Crystal  Space group  System  Theory  Remark  Result
HfNbN2  P3m1  -  DFT (LDA)  -  D(E) averaged from about 0.2 eV below to about 0.2 eV above EF 0.679 states/eV per atom; mean carrier speed at the Fermi energy 2.827 10⁵ m/s
tetragonal NbTiN2  P4/mmm  -  DFT-r2SCAN  -  D(E) averaged from about 0.2 eV below to about 0.2 eV above EF 0.439 states/eV per atom; mean carrier speed at the Fermi energy 8.278 10⁵ m/s
MgAl3  Cmmm  -  PBE+D4  -  D(E) averaged from about 0.2 eV below to about 0.2 eV above EF 0.355 states/eV per atom
rhombohedral WTiCN  R3m  -  DFT-PBE  -  D(E) averaged from about 0.2 eV below to about 0.2 eV above EF 0.337 states/eV per atom; mean carrier speed at the Fermi energy 6.219 10⁵ m/s
SiC  P-6m2  -  GFN1-xTB (tight binding)  -  D(E) averaged from about 0.2 eV below to about 0.2 eV above EF 0.403 states/eV per atom; mean carrier speed at the Fermi energy 5.720 10⁵ m/s; E − E(P63mc) 1357 meV atom⁻¹
hexagonal InV2C  P63/mmc  -  DFT-r2SCAN  -  D(E) averaged from about 0.2 eV below to about 0.2 eV above EF 0.630 states/eV per atom
trigonal GeHf3C3Sn  P3m1  -  DFT-PBE  -  D(E) averaged from about 0.2 eV below to about 0.2 eV above EF 0.277 states/eV per atom
Cr2Nb4C3  P-3m1  on the lattice of Ta2Nb4C3  PW91  doubtful  D(E) averaged from about 0.2 eV below to about 0.2 eV above EF 0.726 states/eV per atom
tetragonal Cu2CdO3  I-4m2  -  DFT-PBEsol  -  D(E) averaged from about 0.2 eV below to about 0.2 eV above EF 0.999 states/eV per atom; largest single-site spin moment (m_max) 0.000 μB
WSnSe4  -  two-dimensional crystal  DFT-r2SCAN  -  D(E) averaged from about 0.2 eV below to about 0.2 eV above EF 0.292 states/eV per atom
Mn2CuCoGe2  P-6m2  +1.6% uniaxial strain along [1-100]  DFT-PBEsol  -  D(E) averaged from about 0.2 eV below to about 0.2 eV above EF 0.726 states/eV per atom; spin polarization around the Fermi energy -13.97 %; largest single-site spin moment (m_max) 2.832 μB
tetragonal SmB5P  P4mm  +3.6% uniaxial deformation along [001]  DFT-PBE  -  D(E) averaged from about 0.2 eV below to about 0.2 eV above EF 1.137 states/eV per atom; spin polarization around the Fermi energy 71.22 %; largest single-site spin moment (m_max) 5.481 μB; E_strained − E_unstrained 3.722 meV atom⁻¹; σ (uniaxial, tension positive) 2.549 GPa